We ran hybrid DFT (HSE06) on the Fe_i defect in monoclinic HfO2 (total magnetic moment 3 μB for q = +3 and 4 μB for q = +2) and found that its offset ΔQ of the potential energy curve minima for charge states +3 and +2 is 2.10 amu^½ Å and its largest shift in atomic position between the relaxed +3 and +2 charge states is 0.14 Å. When the nearest metal to an H on metal at interstitial H (charge -1) in a-Ga-Zn-O (cation ratio Ga:Zn = 1:1) is calculated with HSE06 on r²SCAN geometries (remark: such values missed their lab check; a learned potential made the glass; some sites aren't minima in HSE06; some sites include a lasting rearrangement of the glass; most sites probably have a lower form), the mean absolute ⁶⁷Zn NQCC (C_Q) across 25 sites where that atom is Zn is 23.8 MHz, the smallest absolute ⁶⁷Zn quadrupole coupling constant C_Q among 25 sites occupied by Zn is 13.3 MHz, the greatest magnitude of C_Q = e²qQ/h for ⁶⁷Zn among 25 sites where the species is Zn is 35.7 MHz, the spread (1 s.d.) in the absolute value of the nuclear quadrupole coupling constant C_Q of ⁶⁷Zn among 25 sites where the atom is zinc is 6.0 MHz, the mean absolute value of C_Q(Zn-67) over the 17 sites bonded to 3 O plus 1 H is 24.5 MHz and the mean absolute value of C_Q(Zn-67) over the 8 sites bonded to 4 O plus 1 H is 22.1 MHz. When the reaction 2 NiCp2(g) + 3 Al(CH3)3(g) + 13/2 H2(g) → Ni2Al3(s) + 4 CpH(g) + 9 CH4(g) is calculated with ωB97M-V with measured sublimation enthalpies and rev-vdW-DF2's formation energy of the solid (remark: this method missed its lab check), the change in enthalpy on reaction, ΔH, at 298 K is -9.61 eV. We ran ωB97M-V//ωB97X-D3(BJ) on the abstraction reaction Al(C2H5)3 + NH2 → Al(C2H4)(C2H5)2 + NH3 in the gas phase and found that its 298 K reaction enthalpy is -87.4 kJ mol⁻¹, its Gibbs free energy of reaction at 100 °C and 1 bar is -85.2 kJ mol⁻¹, its Gibbs free energy of reaction at 200 °C and 1 bar is -85.4 kJ mol⁻¹, its Gibbs free energy of reaction at 300 °C and 1 bar is -85.8 kJ mol⁻¹ and its Gibbs free energy of reaction at 400 °C and 1 bar is -86.2 kJ mol⁻¹. We ran DFT (r2SCAN) on the Fe_Y defect in rhombohedral YOF (R-3m, rhombohedral) and found that its nearest-neighbour Fe–O distance, charge state 0 is 1.92 Å, its Fe dopant offset from the lattice site at q = 0 is 0.54 Å, its nearest-neighbour Fe–O distance, charge state -1 is 1.98 Å, its Fe dopant offset from the lattice site at q = -1 is 0.43 Å, its nearest-neighbour Fe–O distance, charge state -2 is 1.90 Å and its Fe dopant offset from the lattice site at q = -2 is 0.98 Å. We ran rev-vdW-DF2 on the band of the antisymmetric C-H stretch of CH3 bonded to N (4 modes per cell) at the reacting site after the step SiMe3(NMe2) → SiMe3* + NMe2* on clean Au(111) surface (1.2 nm² per periodic cell) (remark: the real surface's full reconstruction is left out; the product may have lower forms) and found that its average interatomic distance in the bonds that stretch is 1.108 Å. We ran RPBE//rev-vdW-DF2 on Al(CH2CHCH2)(C2H5)2* dissociation to Al(CH2CHCH2)(C2H5)* + C2H5* on NiAl(100)-Al (remark: this method puts whole depositions too far uphill) and found that its ΔE_rxn (species adsorbed separately) is -1.01 eV. We ran RPBE on r²SCAN geometries on copper diffusion via vacancies in cubic AlOs (Pm-3m, cubic) (at an Os lattice site with a paired Os vacancy, rich limits bounded by the pure elements or by spontaneously forming vacancies, no competing compounds included) (remark: the same calculation in r2SCAN missed its lab check; an upper bound; diffusion in real samples may be far faster) and found that its Q with thermal equilibrium vacancies (Os-rich limit) is 3.90 eV and its Q with thermal equilibrium vacancies (Al-rich limit) is 3.17 eV.